At the r²SCAN+D3(BJ) level, a sheet of ZrPtSSe3 [Cm, no. 8] (1L nanosheet) shows a cleaving energy of 0.36 J m-2.
According to HSE06, Cu2HgSnS3Se [Cm, no. 8] has a theoretical maximum bandgap in the neighbourhood of the Fermi energy of 0.724 eV and a theoretical energy of the lowest unoccupied state relative to the highest occupied state of 0.724 eV.
According to HSE06, the neutral V_Hf defect (site 6 of 8) in Hf8CN5 [Cm, no. 8] (28-atom host supercell) has a density of states within about 0.4 eV of the Fermi energy of 0.304 states/eV per atom.
According to vdW-DF3-opt1, LaScC [Pmmn, no. 59] has a theoretical VBM–CBM gap of 0.00 eV.
At the PBEsol level, Pd2Cu2Sn [C2/m, no. 12] shows an E_form of -0.27 eV/atom.
At the optB88-vdW level, the neutral V_Au defect in SrAuSi [P3m1, no. 156] (54-atom host supercell) shows a density of states within about 0.4 eV of the Fermi energy of 0.575 states/eV per atom.
According to r2SCAN, Co substituting for Rh in Sr3RhN3 [P63/m] (1 in 4) has a density of states within about 0.4 eV of the Fermi energy of 0.467 states/eV per atom, a DOS spin polarization near E_F of -14.82 %, a cell spin magnetic moment of 4.019 Bohr magnetons and a largest on-site spin moment of 2.189 Bohr magnetons.
At the r2SCAN level, ordered Ba2InTe1.5Se2.5 [P1, no. 1] shows a mean Se NN distance of 2.581 Å.
According to r2SCAN, Mg2B [C2/m, no. 12] has a density of states within about 0.2 eV of the Fermi energy of 0.290 states/eV per atom.
According to HSE06, a (10-10) film of Mg3Y2Au4 (approximately 8 Å thick, indexed in the ordered unit cell, with Pd on the outermost Au sites) has an electron work function of 3.16 eV.
According to HSE06, the As_Mo defect (site 2 of 2) in Zn3Mo2O9 [P2_1/m, no. 11] (on 1 of 4 sublattice sites) has a theoretical maximum bandgap in the neighbourhood of the Fermi energy of 3.705 eV, a theoretical energy of the lowest unoccupied state relative to the highest occupied state of 0.480 eV, a cell spin magnetic moment of 1 Bohr magnetons and a largest on-site spin moment of 0.236 Bohr magnetons.
According to r2SCAN, the BaNbRhAs2 (100) surface [I-4m2, no. 119] (d_slab = 8.2 Å) has a density of states within about 0.2 eV of the Fermi energy of 0.680 states/eV per atom.